{"formula": "Zr2SnPtS8", "sg": "C2/c", "xc": "revPBE", "remark": "doubtful: it includes the strain energy of another functional's geometry", "relative energy vs. the C2/m ordering with 67% heteroatomic pairs [meV per atom]": -6.828}